Formula & Symmetry & Case & Method & Remark & E_f − E_f,min for Pd sites, Co-rich limit bounded by zero native defect formation energy [eV] & E_f − E_f,min for Pd sites, Si-rich limit bounded by zero native defect formation energy [eV] & Defect formation energy relative to the lowest-energy Pd site, with chemical potentials halfway between their extremes [eV] \\
\hline
CoSi2 & Fm-3m & added Pd atom, having taken the site of one Co, which it pushed off & r²SCAN & not checked against measurements & 0.13 & 1.07 & 0.60 \\